Simulation summary

At the SevenNet-0 (machine-learned potential) level, ZnNiPtTi (I-4m2) (remark: doubtful: it relaxed to a cell whose proportions differ from the given one's by over 8%) shows a minimum optical phonon frequency ω_min at the Γ point (imaginary modes negative) of 74.19 cm^-1.
According to PET-OMat-S (machine-learned potential), AgNb3 (Pm-3n) has a minimum optical phonon frequency ω_min at the Γ point (imaginary modes negative) of 82.26 cm^-1.
According to DFT-PBEsol, LaPdAs (P-6m2) has a minimum optical phonon frequency ω_min at the Γ point (imaginary modes negative) of 32.59 cm^-1.
According to MACE-MPA-0 (machine-learned potential), Ba2ScAuS6 (Fm-3m) has a minimum optical phonon frequency ω_min at the Γ point (imaginary modes negative) of -84.42 cm^-1.
At the DFT-PBEsol level, PdTiSi (P4/nmm) shows a minimum optical phonon frequency ω_min at the Γ point (imaginary modes negative) of 69.36 cm^-1, a power reflection coefficient at 589 nm of 54.69 %, a 589 nm refractive index of 2.664, an optical extinction coefficient at a wavelength of 589 nm of 3.177, a 193 nm refractive index of 1.580 and an optical extinction coefficient at a wavelength of 193 nm of 2.236.
According to DFT-PBEsol, gamma-ZrH (P4_2/mmc) (-0.8% biaxial strain parallel to (001)) has a minimum optical phonon frequency ω_min at the Γ point (imaginary modes negative) of 143.9 cm^-1.
At the MACE-MPA-0 (machine-learned potential) level, Au2ZrSc3 (P4/mmm) shows a minimum optical phonon frequency ω_min at the Γ point (imaginary modes negative) of 52.43 cm^-1.
According to MACE-MPA-0 (machine-learned potential), Ni4La2Mg3Ca (C222) has a minimum optical phonon frequency ω_min at the Γ point (imaginary modes negative) of 55.38 cm^-1.
According to PET-MAD-S 1.6 (machine-learned potential), V2TaC2 (Immm) has a minimum optical phonon frequency ω_min at the Γ point (imaginary modes negative) of 114.0 cm^-1.
According to PET-OMAD-S (machine-learned potential), Ga6N3PAs2 (P3m1) has a minimum optical phonon frequency ω_min at the Γ point (imaginary modes negative) of 23.27 cm^-1.
At the PET-OMat-S+D3(BJ) (machine-learned potential) level, Mg2SnCdSe4 (C2/m) shows a minimum optical phonon frequency ω_min at the Γ point (imaginary modes negative) of 62.43 cm^-1.
At the DFT-PBEsol level, Ca2AlTaO6 (Fm-3m) shows a minimum optical phonon frequency ω_min at the Γ point (imaginary modes negative) of -195.2 cm^-1, a mean clamped-ion dielectric constant of 4.430, an energy at which optical absorption first reaches 10 per micrometre of 4.445 eV, a power reflection coefficient at 589 nm of 14.98 %, a 589 nm refractive index of 2.263 and an optical extinction coefficient at a wavelength of 589 nm of 0.000.
At the PET-OMAD-S (machine-learned potential) level, Sn4Pb2Se5Te (P3m1) shows a minimum optical phonon frequency ω_min at the Γ point (imaginary modes negative) of 27.66 cm^-1.
At the DFT-PBEsol level, Sn4Sc2Y (Immm) shows a minimum optical phonon frequency ω_min at the Γ point (imaginary modes negative) of 15.24 cm^-1.
At the r2SCAN+D3(BJ) level, C4H10N2S4 (P2_1/c) shows a minimum optical phonon frequency ω_min at the Γ point (imaginary modes negative) of 44.38 cm^-1.
At the DFT-PBEsol level, Hf5Au (C2/m) shows a minimum optical phonon frequency ω_min at the Γ point (imaginary modes negative) of 33.24 cm^-1.